Calculated properties

Task: estimate the r²SCAN with HSE06 band edges result for W replacing Al in monoclinic ordered Ga₀.₁₂₅Al₀.₈₇₅N (Cm, no. 8) (chemically ordered alloy, 4b position with a first shell of 4 N at a mean radius of 1.89 Å, each μ fixed at its elemental-phase value) (remark: not checked against measurements).
Answer: defect formation energy E^f for a mid-gap Fermi level 5.20 eV and thermodynamically stable charge state at EF = E_VBM + Eg/2 1 e

Q: What does r²SCAN with HSE06 band edges give for Al replacing Mg in rutile MgF₂ (Δμi = 0 for all elements, relative to the elemental phases) (remark: not checked against measurements)?
A: The defect formation energy E^f for a mid-gap Fermi level is -0.37 eV and the thermodynamically stable charge state at EF = E_VBM + Eg/2 is 1 e.

Task: estimate the hybrid DFT (HSE06) result for an interstitial F atom in rhombohedral TiZrPb₂O₆ (R3m, no. 160) (Δμi = 0 for all elements, relative to the elemental phases) (remark: a lower state may be missing; not checked against measurements).
Answer: defect formation energy E^f for a mid-gap Fermi level -1.14 eV, thermodynamically stable charge state at EF = E_VBM + Eg/2 -1 e and formation energy at the VBM for charge state -1 0.83 eV

Task: estimate the hybrid DFT (HSE06) result for Ti on Al's site in zinc-blende AlP (F-43m) (with the pure elements as reservoirs) (remark: a hybrid suits this metal reservoir poorly; not checked against measurements).
Answer: defect formation energy E^f for a mid-gap Fermi level 0.63 eV, thermodynamically stable charge state at EF = E_VBM + Eg/2 0.00 e, formation energy at the VBM for charge state +1 -0.35 eV, formation energy at the VBM for charge state 0 0.63 eV and formation energy at the VBM for charge state -1 2.75 eV

Q: What does hybrid DFT (HSE06) give for an interstitial Cu atom in cubic BN (Δμi = 0 for all elements, relative to the elemental phases) (remark: a lower state may be missing; not checked against measurements)?
A: The defect formation energy E^f for a mid-gap Fermi level is 13.44 eV, the thermodynamically stable charge state at EF = E_VBM + Eg/2 is 1 e, the formation energy at the VBM for charge state +2 is 10.22 eV and the formation energy at the VBM for charge state +1 is 10.55 eV.

Task: estimate the hybrid DFT (HSE06) result for Pt replacing Ta in B-Ta₂O₅ (C2/c, no. 15) (Δμi = 0 for all elements, relative to the elemental phases) (remark: a hybrid suits this metal reservoir poorly; not checked against measurements).
Answer: defect formation energy E^f for a mid-gap Fermi level 9.37 eV, thermodynamically stable charge state at EF = E_VBM + Eg/2 -1 e, formation energy at the VBM for charge state +2 8.64 eV, formation energy at the VBM for charge state 0 10.31 eV, formation energy at the VBM for charge state -1 11.75 eV and formation energy at the VBM for charge state -2 15.39 eV

Task: estimate the r²SCAN with HSE06 band edges result for interstitial H in MgAl2O4 spinel (Fd-3m) (with the pure elements as reservoirs) (remark: a lower state may be missing; not checked against measurements).
Answer: defect formation energy E^f for a mid-gap Fermi level 1.47 eV and thermodynamically stable charge state at EF = E_VBM + Eg/2 1 e

Task: estimate the rev-vdW-DF2 with HSE06 band edges result for B on Ba's site in rhombohedral BaTiO3 (R3m) (with the pure elements as reservoirs) (remark: not checked against measurements).
Answer: defect formation energy E^f for a mid-gap Fermi level 3.34 eV and thermodynamically stable charge state at EF = E_VBM + Eg/2 1 e